Calculated properties

crystal & symmetry & method & result \\
\hline
triclinic Fe11Mn13O32 & #2 & r2SCAN+U & largest atomic moment 3.97 μB; magnetisation 0.09 T; lead of parallel spins over the best other order -129 meV per magnetic atom \\
orthorhombic Co2Ni3Th & #65 & DFT (r2SCAN) & largest atomic moment 1.68 μB; magnetisation 0.48 T; size of the spin polarisation at Fermi level 59 %; lead of parallel spins over the best other order 19 meV per magnetic atom \\